First-principles data

Within HSE06, a Sn-on-S substitution (site 1 of 2) in orthorhombic S3Sc2 (Fddd) (1/24 substitution) is found to have a cell parameter a of 7.395 Å, a cell length b of 10.61 Å, a c lattice constant of 22.11 Å, an average bond length at the dopant site (4 nearest neighbors) of 2.965 Å and a change in average atomic volume of 1.606 %.

Within N12, Sr2Ag2PBi (P3m1) is found to have a N(E) within ~0.2 eV of E_F of 0.090 states/eV per atom.

A sheet of NiRe2O8 (P-3m1) (1 layer) was studied in r2SCAN+rVV10, where its valence band maximum below the vacuum level equals 8.10 eV.

Within HSE06, a tetragonal Ag2Al(100) slab (P4/nmm) (7.1 Å thick film) is found to have a vacuum work function of 3.91 eV.

hexagonal Al6CaCu4Sr (P6/mmm) was studied in PBEsol+D3(BJ) (remark: doubtful: it includes the strain energy of another functional's geometry), where its heat of formation equals -0.28 eV per atom.

an orthorhombic AgMg4Y(001) slab (Pmma) (7.6 Å thick film) was studied in PBEsol, where its computed E_gap equals 0.00 eV.

Within BEEF-vdW, a neutral vacant Ge site (site 1 of 11) in trigonal Ge11SiSn4 (P3m1) (48-atom supercell, elemental reference states) (remark: doubtful: it includes the strain energy of another functional's geometry) is found to have a ΔE_f of 1.83 eV.

The (10-10) surface of ScCuIn (P-62m) (12.7 Å film) was studied in r2SCAN+SOC, where its N(E) within ~0.2 eV of E_F equals 0.550 states/eV per atom.

tetragonal MoRh2Ti3 (P4/mmm) was studied in PBEsol, where its heat of formation equals -0.61 eV per atom.

Within HSE06, an orthorhombic HgP2(100) slab (Pna21) (4.9 Å thick film) is found to have a γ_surf of 0.35 J/m2.

A neutral vacant Ga site in tetragonal CCo2CrGa (P4/mmm) (30-atom supercell) was studied in PBEsol, where its average outward relaxation of the first-neighbor shell around the defect equals -0.026 Å and its maximum change in position of a host atom equals 0.479 Å.

ScGeNbO6 (P42nm) was studied in r2SCANh, where its computed widest gap in the density of states around E_F equals 3.452 eV and its computed energy gap between occupied and unoccupied states equals 3.452 eV.

an orthorhombic La2Pd2Pt(001) slab (Immm) (12.1 Å thick film) was studied in rev-vdW-DF2, where its N(E) within ~0.2 eV of E_F equals 0.727 states/eV per atom.

CsPdBr3 (C2/m) was studied in r2SCAN+SOC, where its computed E_gap equals 1.53 eV.

A sheet of TiSnPtS6 (R3) (1 layer) was studied in HSEsol (remark: doubtful), where its CBM depth below vacuum equals 5.38 eV.

Within HISS, a tetragonal AsIn2Sb(100) slab (P4/nmm) (8.5 Å thick film) (remark: doubtful) is found to have a N(E) within ~0.2 eV of E_F of 0.276 states/eV per atom.

tetragonal GaLa3O (P4/mmm) was studied in LDA (remark: doubtful: it includes the strain energy of another functional's geometry), where its heat of formation equals -1.46 eV per atom.

an orthorhombic Co2GeNSr(100) slab (Cmcm) (3.9 Å thick film) was studied in PET-OMat-S (machine-learned potential), where its γ_surf equals 1.09 J/m2.

A neutral vacant H site (site 1 of 3) in tetragonal B4H16LiY (P-42m) (44-atom supercell, elemental reference states) was studied in LDA (remark: doubtful: it includes the strain energy of another functional's geometry), where its ΔE_f equals 2.26 eV.

an orthorhombic In3Te(001) slab (Pnma) (16.1 Å thick film) was studied in PET-OMAD-S (machine-learned potential), where its γ_surf equals 0.30 J/m2.

A freestanding sheet of monoclinic Ge2Se10Sn3 (C2/m) (number of layers: 2) was studied in HSE06+D3(BJ), where its CBM depth below vacuum equals 5.45 eV.

a monoclinic CuS4SrTa(110) slab (P21/m) (9.2 Å thick film) was studied in MGGAC, where its valence band maximum below the vacuum level equals 5.77 eV.

A neutral vacant Sr site in tetragonal Pd2SrZr (P4/mmm) (32-atom supercell) was studied in r2SCAN, where its N(E) within ~0.4 eV of E_F equals 0.577 states/eV per atom.

Within HSE06, an orthorhombic MoTi(100) slab (Pmmn) (4.4 Å thick film) is found to have a N(E) within ~0.2 eV of E_F of 0.817 states/eV per atom.